Calculated properties

LAK + Boltzmann transport with a constant mean free path gives B2GeTa5 (I4/mcm, No. 140) (r2SCAN lattice parameters and atomic positions) (remark: not checked against measurements) a transverse Lorentz-force magnetoresistance Δρ/ρ (mean over three axes, B × MFP = 100 T nm) of 2.1 %, a transverse Lorentz-force magnetoresistance Δρ/ρ (mean over three axes, B × MFP = 1000 T nm) of 58 %, an orbital LMR at B × MFP = 100 T nm (mean of three axes) of 0.68 % and an orbital LMR at B × MFP = 1000 T nm (mean of three axes) of 10 %.